Simulation summary

SrHCl(001) [P4/nmm]/Rb2HgO2(001) [I4/mmm] stack / r2SCAN+rVV10 with HSE06 band edges / valence offset (film less substrate): -2.61 eV / conduction offset (film less substrate): -0.958 eV
Ca2ZnN2(001) [I4/mmm]/Gd2Ti2O7(100) [Fd-3m] stack / r2SCAN+rVV10 with HSE06 band edges (remark: 4f levels left out) / valence offset (film less substrate): 2.74 eV / conduction offset (film less substrate): -0.153 eV
Fm-3m SrF2(111) on Fm-3m Rb2TeCl6(111) / r2SCAN+rVV10 with HSE06 band edges / valence offset (film less substrate): -2.35 eV / conduction offset (film less substrate): 3.64 eV
LuNbO4(110) [C2/c]/As2Te3(001) [C2/m] stack / r2SCAN+rVV10 with HSE06 band edges / valence offset (film less substrate): -2.51 eV / conduction offset (film less substrate): 2.03 eV
GeO2(100) [P4_2/mnm]/Al2O3(100) [C2/m] stack / r2SCAN+rVV10 with HSE06 band edges / valence offset (film less substrate): -0.854 eV / conduction offset (film less substrate): -3.74 eV
ZnGeP2(110) [I-42d]/RbDyO2(10-14) [R-3m] stack / r2SCAN+rVV10 with HSE06 band edges (remark: 4f levels left out) / valence offset (film less substrate): 1.52 eV / conduction offset (film less substrate): -1.65 eV
Pnma YF3(010) on Fd-3m La2Hf2O7(110) / r2SCAN+rVV10 with HSE06 band edges / valence offset (film less substrate): -3.37 eV / conduction offset (film less substrate): 1.04 eV
KCl(110) [Fm-3m]/Cu3NbSe4(110) [P-43m] stack / r2SCAN+rVV10 with HSE06 band edges / valence offset (film less substrate): -2.52 eV / conduction offset (film less substrate): 1.93 eV
CuGaSe2(110) [I-42d]/GaAs(110) [F-43m] stack / r2SCAN+rVV10 with HSE06 band edges / valence offset (film less substrate): -0.309 eV / conduction offset (film less substrate): -0.251 eV
LiCl(100) [Fm-3m]/SrSiO3(100) [C2/c] stack, coincidence cell 2 / r2SCAN+rVV10 with HSE06 band edges / valence offset (film less substrate): 0.414 eV / conduction offset (film less substrate): 1.85 eV
WO3(001) [P4/nmm]/Ho2O3(100) [Ia-3] stack / r2SCAN+rVV10 with HSE06 band edges (remark: 4f levels left out) / valence offset (film less substrate): -0.748 eV / conduction offset (film less substrate): -4.62 eV
La2O2S(0001) [P-3m1]/Ge4As2Te7(0001) [R-3m] stack / r2SCAN+rVV10 with HSE06 band edges / valence offset (film less substrate): -1.33 eV